According to r²SCAN, HfB2 (hafnium diboride) (P6/mmm, No. 191) (AlB2-type structure, in tension along [10-10], other stresses relaxed) (remark: this method missed its lab check) has an ideal tensile strength (first peak of the true stress) of 35.4 GPa and a ratio of the ideal strength to the Young's modulus of 0.060.

At the harmonic transition-state theory on r2SCAN+rVV10//rev-vdW-DF2 level, the surface reaction Si2H6(ads) + Cl(ads) → SiH3SiH2(ads) + HCl(ads) on Si-terminated TiSi(210) (lattice parameters b < c < a) (remark: the same calculation in rev-vdW-DF2 missed its lab check on barriers; only an estimate, as no saddle converged) shows a log10 of the backward rate constant in s⁻¹ (300 °C, per site at unit coverages) of 9.8.

According to harmonic transition-state theory on r2SCAN+rVV10//rev-vdW-DF2, the reaction MoH2(EtCp)2* → MoH2(cyclo[C(CHCH3)CHCHCHCH])(EtCp)* + H* on Mo(110) precovered with 9.1 H per nm² (1.75 nm² cell) (remark: the same calculation in rev-vdW-DF2 missed its lab check on clean surfaces' barriers; may be too fast, as any rise to the separated fragments isn't counted) has a log10 of the reaction probability per collision from the gas (300 °C, if the layer doesn't block it) of 0.0.

At the HSE06+D3(BJ) level, a W vacancy near the interface of amorphous HfO2 on monolayer WS2 (3.1 Å into the monolayer WS2 from interface 2, at a site bonded to 6 S) (remark: one site in one model) shows a net spin moment (charge state -4) of 0.00 μB and a shortest distance across the vacancy, S-S (charge state -4) of 3.01 Å.

According to r²SCAN, a Zn atom (bonded to 4 O; to 5 O without the defect; 2.26 Å from the defect) at interstitial H (charge -1; as a hydroxyl; nearest metals Zn at 2.3 Å, Zn at 2.3 Å, Zn at 2.4 Å, Zn at 2.6 Å and Zn at 2.9 Å) in amorphous Ga-Zn oxide (Ga:Zn = 1:5) (remark: not checked against measurements; a learned potential made the glass; it may ionize in a larger cell; metals trap two of the electrons, and in HSE06 such forms are almost never as stable as charge +1; includes a lasting rearrangement of the glass; without the cell's charged background, about 0.2 eV higher per unit of positive charge; with the core hole its sign may differ) has an initial-state Zn 1s binding-energy shift (relative to its element's mean in the defect-free film) of -0.30 eV and an initial-state Zn 1s binding-energy shift (relative to the same atom without the defect) of 0.25 eV.

According to transition-state theory on HSE06-D3(BJ)//r2SCAN+rVV10, the reaction OH* → O* + H* (decomposition of an adsorbed fragment; the group's H moves to a surface N atom that is three or more bonds from its site, and its O atom bonds to a surface Al atom that is two bonds from its site) at two bonded surface atoms (Al-OH and N-H) on otherwise clean AlN(10-10) (1.23 nm² cell) (remark: r2SCAN+rVV10 missed its lab check on barriers) has a log10 of the rate constant of crossing the barrier in s⁻¹ (1100 °C) of 7.6, a log10 of the rate constant of crossing the barrier in s⁻¹ (1350 °C) of 8.3 and a log10 of the rate constant of crossing the barrier in s⁻¹ (1600 °C) of 8.8.

According to optB86b-vdW on r2SCAN geometries, Sc migration by the vacancy mechanism in Mo3Al (Pm-3n) (on Mo's site, paired with a vacancy of Mo, rich limits set by the pure elements or spontaneous vacancies, ignoring other compounds) (remark: the same calculation in r2SCAN missed its lab check; an upper bound; diffusion in real samples may be far faster) has an activation energy of diffusion with equilibrium vacancies (Mo-rich) of 6.27 eV and an activation energy of diffusion with equilibrium vacancies (Al-rich) of 5.96 eV.

According to r2SCAN on r2SCAN+rVV10 geometries, one CH4 molecule in GeSe2 glass (at one cell's lowest site, centred 3.61 Å from the nearest atom of the undisturbed glass, closest contact H to Se 3.09 Å) (remark: not checked against measurements; a learned potential made the glass) has a solution energy (from the free gas, negative if bound) of -0.06 eV.

At the HSE06 ΔSCF on r2SCAN geometries level, Hf on Si's site next to interstitial Na in alpha-quartz SiO2 (P3221) (charge +1, atom: O with 1 Si at 1.62 Å, 1 Hf at 1.96 Å and 1 Na at 2.48 Å, 2.0 Å from the defect) (remark: such values missed their lab check) shows a core-level O 1s binding-energy shift (relative to the perfect crystal) of 0.19 eV.

According to r2SCAN ΔSCF, the Cl_O-F_O complex in alpha-alumina (charge -2, atom: Al with 1 F at 1.78 Å, 2 O at 1.94 to 2.07 Å, 1 Al at 2.31 Å and 1 Cl at 2.48 Å, part of the defect) (remark: such values missed their lab check, which had only other elements) has a core-level Al 2p binding-energy shift (relative to the perfect crystal) of -3.83 eV, an initial-state part of the Al 2p shift (relative to the perfect crystal) of -2.99 eV and a final-state (screening) part of the Al 2p shift (relative to the perfect crystal) of -0.84 eV.

According to HISS, a missing O atom near the SiO2-on-4H-SiC interface on the polar faces (model 3) (0.8 Å into the amorphous SiO2 from interface 1, the Si face, (0001), of 4H-SiC against SiO2) (remark: one site in one model; the same calculation in HSE06 missed its lab check) has a transition level above valence band of 4H-SiC (+2/0) of 0.03 eV.

At the rev-vdW-DF2 level, an ordered monolayer of the carboxylic acid C12H25NO2 (R-COOH → RCOO* + ½ H2, R = 11-aminoundecyl) on clean Ru(0001) single-crystal surface (4.54 molecules per nm², 2 per cell) shows a number of gauche bonds in the tails of 0 per cell, a mean number of bonds to the surface of 2 per molecule and a mean bond length from the molecule's O to the surface's Ru of 2.10 Å.

At the HISS level, interstitial H in amorphous In-Sn-Zn oxide (In:Sn:Zn = 4:1:1) (150-atom sample no. 4, Fermi level at the conduction band minimum, against ½H2) (remark: a learned potential made the glass; not checked against measurements; includes a lasting rearrangement of the glass) shows a formation energy at the most stable site (charge -1, as a hydroxyl beside two trapped electrons) of 0.22 eV.

According to r2SCAN ΔSCF on r2SCAN+rVV10 geometries, an F atom (bonded to C, and to Ti of the surface; one of 2 alike) of intact adsorbed CH2F2 on bare TiN (100) substrate (coverage 0.86 per nm²) (remark: not checked against measurements) has an initial-state part of the F 1s shift (relative to F bonded to C in gaseous CH2F2, after adding the adsorbate-free surface's work function) of 1.10 eV.

At the r2SCAN on HSE06 geometries level, F on O's site next to N on O's site in rutile GeO2 (P42/mnm) (charge +1, spin 1/2, about C2v symmetry, nucleus: O with 3 Ge at 1.89 to 1.90 Å, 2.65 Å from the atom with the most spin, mean of 4 alike) shows a quadrupole coupling eQVzz/h of ¹⁷O of 7.69 MHz and a net spin on the atom (in its Voronoi cell) of 0.023 electrons.

At the PBEsol on rescaled r2SCAN geometries level, brittle cleavage along a (111) sheet of Ni solutes occupying Rh lattice sites in Rh (rhodium) (Fm-3m, No. 225) (4.0 Ni per nm² or 1 per 4 primitive cells of the plane, neutral cell, cut between atomic planes 2.19 Å apart) (remark: the same calculation in r2SCAN missed its lab check; may be of another magnetic state) shows a change in the relaxed work of separation per Ni atom (its segregation energy from the crystal to the new surface, negative if it embrittles) of -0.12 eV and a relative change in the relaxed work of separation (from the pure crystal's) of -1.6 %.